Calculated properties

amorphous SiO2 with 4.1 OH per nm², band of the antisymmetric Si-O stretch of O bonded to C and Si (mixed with the skeletal bend at Si bonded to C and three O; one mode per cell) at the reacting site after the step O-H* + SiPh(OMe)3 → O-SiPh(OMe)2* + MeOH, 1.5 nm² cell
functional: PBEsol
remark: one small patch, and a learned potential made the glass; the product may have lower forms
average interatomic distance in the bonds that stretch: 1.642 angstrom